Computed values

* amorphous SiO2 with 4.1 OH per nm², C atom (in a molecule with no bond to the surface; bonded to 3 H and C; one of 4 alike) of intact adsorbed SiH3(NiPr2), coverage 0.69 per nm²: HSE06 ΔSCF on r2SCAN+rVV10 geometries (remark: not checked against measurements; one small patch, and a learned potential made the glass; the surface is metastable, as it has a lower form; at best metastable, as a reacted form is lower) C 1s core-level shift with respect to C bound to 3 H and another C in gaseous SiH$_3$(NiPr$_2$) 0.09 eV
* a-HfO$_2$ with F coverage of 6.7 nm⁻², C atom (bonded to 3 H and Si; one of 3 alike) of intact adsorbed SiMe3Cl, at a coverage of 0.84/nm²: HSE06 ΔSCF on r2SCAN+rVV10 geometries (remark: not checked against measurements; one small patch, and a learned potential made the glass; the surface is metastable, as it has a lower form) C 1s core-electron binding energy shift (ΔCEBE) from the C site with 3 H and one Si as bonded neighbours in an isolated SiMe3Cl molecule 0.34 eV